DFT results

Within r²SCAN, GaAlS3 in No. 161 is found to have a hole eff. mass (directional harmonic avg.) of 0.634 m0 and a maximum zone-centre phonon frequency ω_max of the modelled cell of 394.2 cm-1.

Within r²SCAN, BaAu2SnSe4 in I222 is found to have a hole eff. mass (directional harmonic avg.) of 0.560 m0.

Mg2Pb3S3Se2 in R-3m was studied in EV93, where its hole eff. mass (directional harmonic avg.) equals 0.294 m0.

Within rev-vdW-DF2, HfSn4SSe9 in Cm (remark: doubtful: the gap is so narrow that the bands may be inverted) is found to have a hole eff. mass (directional harmonic avg.) of 0.338 m0.

Within LDA, La2ScInO6 in P21/c (remark: doubtful) is found to have a hole eff. mass (directional harmonic avg.) of 1.369 m0.

SnPtS2Se2 in No. 8 was studied in TASK, where its hole eff. mass (directional harmonic avg.) equals 0.505 m0.

Within GGA-PBEsol, MgZnSe2 in Pna21 is found to have a hole eff. mass (directional harmonic avg.) of 0.384 m0, a G_VRH of 19.46 GPa, a Young's modulus E in the Hill approximation of 52.25 GPa, a Poisson's ratio (Hill) of 0.343 and a polycrystalline longitudinal sound velocity of 4.377 km/s.

Within r²SCAN+D3(BJ), ScSbSeTe2 in No. 12 is found to have a hole eff. mass (directional harmonic avg.) of 0.398 m0.

A two-dimensional structure of ε-indium monoselenide in No. 187 (N = 3 layers) was studied in r²SCAN+D3(BJ), where its hole eff. mass (directional harmonic avg.) equals 2.999 m0.

Within GGA-PBEsol, CsRbZn2P2 in P-3m1 is found to have a hole eff. mass (directional harmonic avg.) of 0.185 m0, a G_VRH of 26.83 GPa, a Young's modulus E in the Hill approximation of 65.53 GPa, an elastic constant C11 of 105.4 GPa and an elastic constant C12 of 30.06 GPa.

Within GLLB-SC, Sn3S4Se2 in No. 12 is found to have a hole eff. mass (directional harmonic avg.) of 0.630 m0.

Within rVV10, a two-dimensional structure of TiSn4S9Se in No. 8 (1L) (remark: doubtful: the gap is so narrow that the bands may be inverted) is found to have a hole eff. mass (directional harmonic avg.) of 0.298 m0.

Within r²SCAN+D3(BJ), CdBiS2Cl in C2/m is found to have a hole eff. mass (directional harmonic avg.) of 0.935 m0.

Within HSE, Mg3CdSe4 in P-43m is found to have a hole eff. mass (directional harmonic avg.) of 0.468 m0 and a mixing enthalpy with respect to F-43m CdSe and F-43m MgSe of 0.750 meV/atom.

Y3BiO4Se2 in No. 38 was studied in r²SCAN+rVV10, where its hole eff. mass (directional harmonic avg.) equals 0.676 m0 and its mixing enthalpy with respect to I4/mmm Bi2O2Se and I4/mmm Y2O2Se equals 3.018 meV/atom.

Within GGA-PBEsol, barium metaniobate (BaNb2O6) in No. 55 (remark: doubtful) is found to have a hole eff. mass (directional harmonic avg.) of 1.824 m0.

Pb4SnSeTe4 in No. 166 was studied in r²SCAN, where its hole eff. mass (directional harmonic avg.) equals 0.136 m0.

Ir4SbAs3Te4 in No. 1 was studied in r²SCAN (remark: doubtful), where its hole eff. mass (directional harmonic avg.) equals 0.326 m0.

ordered SnS0.4Se1.6 in No. 12 was studied in rev-vdW-DF2, where its hole eff. mass (directional harmonic avg.) equals 0.617 m0.

Within r²SCAN, ordered Cd0.6Zn0.4S0.4Se0.6 in No. 160 is found to have a hole eff. mass (directional harmonic avg.) of 0.361 m0.

Ca2MgS3 in No. 71 was studied in r²SCAN, where its hole eff. mass (directional harmonic avg.) equals 0.543 m0 and its median optical transition energy equals 7.012 eV.

ordered In0.8Al0.2P0.4Sb0.6 in No. 8 was studied in r²SCAN+rVV10+SOC (remark: doubtful: the gap is so narrow that the bands may be inverted), where its hole eff. mass (directional harmonic avg.) equals 0.070 m0.

Within LDA, a two-dimensional structure of ordered SnPtS0.5Se3.5 in No. 8 (N = 2 layers) is found to have a hole eff. mass (directional harmonic avg.) of 0.426 m0.

Ti4Ru6Bi2SbAs in Cm was studied in r²SCAN, where its hole eff. mass (directional harmonic avg.) equals 0.522 m0 and its mixing enthalpy with respect to R3m Ti2Ru3BiSb and R3m Ti2Ru3BiAs equals 3.804 meV/atom.